{"compound": "ordered InP0.2Sb0.8", "space_group": "R3m", "method": "DFT-LDA", "electronic density of states near the Fermi level (within about 0.2 eV) [states/eV per atom]": 0.045}
{"compound": "TaSn2S4Se2", "space_group": "C2/m", "method": "DFT-LDA", "electronic density of states near the Fermi level (within about 0.2 eV) [states/eV per atom]": 0.218}
{"compound": "Sc2InN", "space_group": "R-3m", "method": "AM05", "electronic density of states near the Fermi level (within about 0.2 eV) [states/eV per atom]": 0.528, "mean Fermi velocity ⟨v_F⟩ [10⁵ m/s]": 4.429}
{"compound": "Mn4SnC2As", "space_group": "P-6m2", "method": "HSE06 hybrid DFT", "remark": "not the ground state", "electronic density of states near the Fermi level (within about 0.2 eV) [states/eV per atom]": 0.387, "DOS spin polarization near E_F [%]": 16.65, "highest spin magnetic moment among all atomic sites [Bohr magnetons]": 3.945}
{"compound": "Fe7Al", "space_group": "I4/mmm", "system": "+3.6% equibiaxial strain in (001)", "method": "r2SCAN meta-GGA", "electronic density of states near the Fermi level (within about 0.2 eV) [states/eV per atom]": 0.644, "DOS spin polarization near E_F [%]": -47.52, "highest spin magnetic moment among all atomic sites [Bohr magnetons]": 2.750, "μ_orb of the most magnetic element [Bohr magnetons]": 0.044, "strain energy per atom [meV per atom]": 20.75, "mean in-plane stress σ_∥ (positive = tensile) [GPa]": 7.082}
{"compound": "Zn2Gd", "space_group": "Fd-3m", "method": "DFT-LDA", "electronic density of states near the Fermi level (within about 0.2 eV) [states/eV per atom]": 0.667, "highest spin magnetic moment among all atomic sites [Bohr magnetons]": 6.898}
{"compound": "W3Si2", "space_group": "P4/mbm", "system": "-2% equibiaxial strain in (001)", "method": "optB86b-vdW", "electronic density of states near the Fermi level (within about 0.2 eV) [states/eV per atom]": 0.536}
{"compound": "Sc2Nb2Fe2SiGe3", "space_group": "Cm", "system": "+1.5% equibiaxial strain in (100)", "method": "PBEsol+SOC", "electronic density of states near the Fermi level (within about 0.2 eV) [states/eV per atom]": 0.723}
{"compound": "CdSc2Zr", "space_group": "P4/mmm", "method": "r2SCAN meta-GGA", "electronic density of states near the Fermi level (within about 0.2 eV) [states/eV per atom]": 0.957}
{"compound": "CoNiO3", "space_group": "R-3", "method": "r2SCAN meta-GGA", "electronic density of states near the Fermi level (within about 0.2 eV) [states/eV per atom]": 0.379, "DOS spin polarization near E_F [%]": 99.99, "highest spin magnetic moment among all atomic sites [Bohr magnetons]": 1.159}
{"compound": "ScPt2Zn2", "space_group": "P4/mmm", "method": "optPBE-vdW", "electronic density of states near the Fermi level (within about 0.2 eV) [states/eV per atom]": 0.553}
{"compound": "IrRh7", "space_group": "Fm-3m", "method": "SCAN", "electronic density of states near the Fermi level (within about 0.2 eV) [states/eV per atom]": 1.210}
{"compound": "SrMg2Hg2", "space_group": "I4/mmm", "method": "r²SCAN+D4", "electronic density of states near the Fermi level (within about 0.2 eV) [states/eV per atom]": 0.521}
{"compound": "Sb (elemental antimony)", "space_group": "Im-3m", "method": "LDA (VWN)", "electronic density of states near the Fermi level (within about 0.2 eV) [states/eV per atom]": 0.635, "mean Fermi velocity ⟨v_F⟩ [10⁵ m/s]": 13.91}
{"compound": "BaLaMn2S5", "space_group": "P4/mmm", "method": "DFT-LDA", "electronic density of states near the Fermi level (within about 0.2 eV) [states/eV per atom]": 0.463, "DOS spin polarization near E_F [%]": -18.13, "highest spin magnetic moment among all atomic sites [Bohr magnetons]": 2.771, "MAE (positive for easy axis) [meV per atom]": -0.021, "magnetocrystalline anisotropy constant K (K > 0 for an easy axis) [MJ/m³]": -0.171, "μ_orb of the most magnetic element [Bohr magnetons]": 0.019}
{"compound": "WP2 (tungsten diphosphide)", "space_group": "Cmc21", "system": "under +1.2% shear between [100] and [001]", "method": "HSE06 hybrid DFT", "electronic density of states near the Fermi level (within about 0.2 eV) [states/eV per atom]": 0.120}
{"compound": "CoPt5Zn4", "space_group": "P4/mmm", "method": "rVV10", "electronic density of states near the Fermi level (within about 0.2 eV) [states/eV per atom]": 0.452, "DOS spin polarization near E_F [%]": -40.59, "G_H [GPa]": 64.23, "E_Hill [GPa]": 171.5, "stiffness matrix element C11 [GPa]": 293.4, "stiffness matrix element C12 [GPa]": 90.49}
{"compound": "Mo3Co2Cu3", "space_group": "R32", "system": "constrained to the Mo3Rh2Cu3 lattice", "method": "vdW-DF-cx", "electronic density of states near the Fermi level (within about 0.2 eV) [states/eV per atom]": 0.906, "DOS spin polarization near E_F [%]": -2.88, "highest spin magnetic moment among all atomic sites [Bohr magnetons]": 0.498}
{"compound": "ordered Hf0.5Ti0.5Br3", "space_group": "P-31m", "method": "MGGAC", "electronic density of states near the Fermi level (within about 0.2 eV) [states/eV per atom]": 0.649, "DOS spin polarization near E_F [%]": 84.61}
{"compound": "FeRhIr4", "space_group": "Amm2", "method": "GGA-PBEsol", "electronic density of states near the Fermi level (within about 0.2 eV) [states/eV per atom]": 1.111, "DOS spin polarization near E_F [%]": 19.36, "highest spin magnetic moment among all atomic sites [Bohr magnetons]": 2.354}
{"compound": "Hf5MoCu2", "space_group": "I4/mmm", "method": "OFR2", "electronic density of states near the Fermi level (within about 0.2 eV) [states/eV per atom]": 1.048}
{"compound": "Ni2AgCuAl6", "space_group": "P3m1", "system": "under +4.5% shear between [0001] and [11-20]", "method": "TASK", "electronic density of states near the Fermi level (within about 0.2 eV) [states/eV per atom]": 0.172}
{"compound": "Pb3Si2C3", "space_group": "Fmm2", "method": "DFT-LDA", "electronic density of states near the Fermi level (within about 0.2 eV) [states/eV per atom]": 0.536}
{"compound": "1T-platinum(IV) selenide", "space_group": "P-3m1", "method": "rVV10", "electronic density of states near the Fermi level (within about 0.2 eV) [states/eV per atom]": 0.277, "mean Fermi velocity ⟨v_F⟩ [10⁵ m/s]": 4.034}